Q: What does RPBE give for diffusion of Co along the Σ11 (113)[1-10] symmetric tilt GB in fcc Cu (remark: the same calculation in r2SCAN missed its lab check)?
A: The migration energy of the Co–vacancy pair on Cu sites along [1-10] is 0.41 eV, the migration energy of the Co–vacancy pair on Cu sites along [33-2] is 0.76 eV, the diffusion barrier of the Co interstitial or interstitialcy along [1-10] is 0.60 eV and the diffusion barrier of the Co interstitial or interstitialcy along [33-2] is 0.63 eV.

Q: What does GGA-PBEsol give for Co diffusion along the coincidence interface of Cu(111) with N-terminated TiN(111) (matched at 4:3 surface cells, rotated by 30°, TiN strained by -2.4% and -2.4%) (remark: the same calculation in r2SCAN missed its lab check; an idealized interface)?
A: The migration energy of the Co–vacancy pair on Cu sites along [-101] is 1.03 eV and the migration energy of the Co–vacancy pair on Cu sites along [1-21] is 1.03 eV.